First-principles data

crystal & symmetry & system & functional & remark & result \\
\hline
Pd5Ag2Bi & No. 12 & - & r2SCAN & - & density of states within about 0.4 eV of the Fermi level 0.389 states/eV per atom \\
Pd9Al2Bi & No. 123 & - & rev-vdW-DF2 & - & density of states within about 0.4 eV of the Fermi level 0.577 states/eV per atom \\
NiAu5Cu6 & No. 65 & neutral gold vacancy defect (Vac_Au) (site 1 of 3), periodic cell with 36 atoms & HSE06 & - & density of states within about 0.4 eV of the Fermi level 0.232 states/eV per atom \\
La4Ge2As & No. 122 & - & OFR2 & - & density of states within about 0.4 eV of the Fermi level 0.743 states/eV per atom \\
Ca2Pd2Ag & No. 12 & - & vdW-DF2 & - & density of states within about 0.4 eV of the Fermi level 0.348 states/eV per atom \\
Mg13Ag2 & No. 2 & substitutional lead impurity at the silver site (Pb_Ag), 1 in every 6 substituted & PBEsol & doubtful: it relaxed to a cell whose proportions differ from the given one's by over 8% & density of states within about 0.4 eV of the Fermi level 0.386 states/eV per atom \\
LaY5As3P3 & No. 8 & - & HSE06 & - & density of states within about 0.4 eV of the Fermi level 0.061 states/eV per atom \\
Nb2Fe3Co & No. 166 & - & r²SCAN+rVV10 & - & density of states within about 0.4 eV of the Fermi level 0.996 states/eV per atom; spin polarisation near the Fermi level 16.91 %; largest spin moment on one atom 2.604 μB \\
YNbN2 & No. 62 & neutral nitrogen vacancy defect (Vac_N) (next to 3 Nb and 3 Y), periodic cell with 32 atoms & r2SCAN & - & density of states within about 0.4 eV of the Fermi level 0.313 states/eV per atom \\
Pt3Pd4Au & No. 12 & neutral gold-on-palladium antisite defect (Au_Pd) (next to 3 Au, 4 Pd and 5 Pt), periodic cell with 32 atoms & PBEsol & - & density of states within about 0.4 eV of the Fermi level 1.441 states/eV per atom \\
In4N3P & P3m1 & neutral N vacancy (site 2 of 3), 32-atom cell & HSE06 & - & density of states within about 0.4 eV of the Fermi level 0.120 states/eV per atom \\
molybdenum monoboride & No. 15 & - & LDA (VWN) & - & density of states within about 0.4 eV of the Fermi level 0.441 states/eV per atom \\